Calculated properties

We ran PBEsol0 on hexagonal Cu10HfSr in P6/mmm and found that its theoretical band gap is 0.0 eV.

When tetragonal NiCo3Fe4 in I4/mmm (biaxially strained by -1.2% in the (100) plane) is calculated with DFT (PBE), the theoretical band gap is 0.0 eV.

We ran r2SCAN meta-GGA on cubic MnIrSb in F-43m (fixed NiMnSb cell) and found that its theoretical band gap is 0.0 eV.

When monoclinic Cu5AgI6 in Pm (+1.5% axial strain along [010] at fixed cross-section) is calculated with HSE06+D3(BJ), the theoretical band gap is 2.5 eV.